Computed values

diamond-cubic germanium (space group No. 227), Cu_Ge, charge state -3 | DFT-PBEsol (remark: from a small supercell, whose images affect the defect strongly; the host's gap nearly or wholly closes in this functional; sensitive to a small gap between the defect's levels) | force constant k of the Cu–Ge stretch (4 nearest Ge atoms): 7.0 eV/Å²